r2SCAN+rVV10 predicts that In₂P₄Sr₃ [Pnnm] (temp. 600 K) has a cubic forces at classical thermal displacements percent of harmonic of 27, a four phonon percent of heat carrying phonons scattering of 17 and a tunnelling percent of conductivity of 12.
r2SCAN + spin-orbit coupling predicts that Al₂As₄CaSr₂ [C2/m] (remark: The undoped crystal's own electrons and holes change the coefficient by 10 μV/K or more up to 10¹⁸ per cm³ at 600 K and up to 10¹⁹ at 900 K, and the second set's often at heavier doping and lower temperature too. Those values, of which some even have their sign reversed, hang on the gap, and on giving electrons and holes the same relaxation time. r2SCAN usually makes a gap too narrow. HSE06 gives these bands a gap of 0.78 eV) has a undoped Seebeck coefficient (best conducting, 300 K) of -842 μV/K, a undoped Seebeck coefficient (best conducting, 600 K) of -471 μV/K, a undoped Seebeck coefficient (best conducting, 900 K) of -349 μV/K, a undoped Seebeck coefficient (second, 300 K) of 445 μV/K, a undoped Seebeck coefficient (second, 600 K) of 316 μV/K and a undoped Seebeck coefficient (second, 900 K) of 266 μV/K.
DFT-r2SCAN gives BaHgO₂ [R-3m] (temp. 600 K) a lattice thermal conductivity within one 100 nm grain (a) of 1.9 W/(m K), a lattice thermal conductivity within one 100 nm grain (b) of 1.9 W/(m K) and a lattice thermal conductivity within one 100 nm grain (c) of 3.3 W/(m K).
r2SCAN+U predicts that CaCoF₆Fe [P4₂nm] has an isochoric specific heat at 298 K of 0.724 J/(g K).
r2SCAN + spin-orbit coupling predicts that p-type carriers in α-SeSn [Pnma] (remark: The undoped crystal's own electrons and holes change the coefficient by 10 μV/K or more up to 10¹⁸ per cm³ at 900 K, and the second set's often at heavier doping and lower temperature too. Those values hang on the gap, and on giving electrons and holes the same relaxation time. r2SCAN usually makes a gap too narrow. HSE06 gives these bands a gap of 1.01 eV) has a highest power factor over relaxation time (300 K) of 11 ×10¹⁰ W/(m K² s), a highest power factor over relaxation time (600 K) of 28 ×10¹⁰ W/(m K² s) and a highest power factor over relaxation time (900 K) of 44 ×10¹⁰ W/(m K² s).
DFT-r2SCAN gives CCdN₂ [R-3m] a band gap's slope at 300 K of -1.03 meV/K, a band gap's zero point shift of -401 meV, a band gap's shift at 300 K of -581 meV, a band gap's change from 0 to 300 K of -180 meV and a mean electronic permittivity of 4.10.
r2SCAN+rVV10 predicts that AsIn₂Sb [I-42d] has a mean phonon frequency of 132 cm-1, a Debye temperature of the mean phonon frequency of 252 K, a widest phonon gap of 17 cm-1, a zero point energy of 24.5 meV/atom and an isochoric specific heat at 298 K of 0.225 J/(g K).
r2SCAN+U gives Tl2Co(H2P2O7)2·2H2O [P-1] an energy above hull of 0.0 meV/atom, a density of 3.83 g/cm³ and a formation energy with spin-orbit coupling of -1.762 eV/atom.